DFT results

We ran WC on Cd3PbSeTe3 (space group Pmm2) (+1% isotropic strain within the (001) plane) and found that its mean electron mass is 0.25 m_e.